DFT results

At the r2SCAN on r2SCAN+rVV10 geometries level, a free-standing Hf0.5Zr0.5O2 slab (parent phase: tetragonal P42/nmc, orientation: (101), cation layers: 5) (indexed on a 3.6 × 3.6 × 5.2 Å cell, Hf and Zr in alternate planes, with 1 H2O taken up on each face per 45 Å² cell) (remark: the same calculation in r2SCAN+rVV10 missed its lab check; the bare film is only metastable) shows an energy change from the bare film (per H2O taken up, negative if favorable) of -1.708 eV.